- ordered In₂S₁.₅Se₁.₅ [C2, No. 5]: PET-MAD-S 1.6 (machine-learned potential) VRH shear modulus G 20.02 GPa, VRH Young's modulus 54.93 GPa, Poisson's ratio (Voigt–Reuss–Hill average) 0.372, longitudinal wave velocity of the polycrystalline aggregate 4.228 km/s, polycrystalline transverse sound velocity 1.911 km/s, θ_D from elastic constants 222.4 K
- Al₆P₃AsSb₂ [P3m1, No. 156], Ge incorporated on the Al sublattice (GeAl) (site 4 of 6), 1 of 18 replaced: PBE0 calculated max. energy gap near E_F 0.492 eV, largest on-site spin moment 0.092 Bohr magnetons
- Sn₂Mg₂Ca₂Ba(10-11) surface [R-3m, No. 166], d_slab = 8.7 Å: mBEEF calculated energy band gap 0.0 eV
- Pb4Sn2Se5Te [P3m1], In substituting for Pb (site 1 of 4), 1 in 12: r2SCAN+rVV10 (remark: doubtful: the moment doesn't fit the electron count, so bands are partly filled on this k-mesh) calculated ε(lowest unoccupied) − ε(highest occupied) 0.000 eV